Calculated properties

Crystal; Space group; Functional; K0 [GPa]
ZrOsTe; F-43m; r2SCAN; 161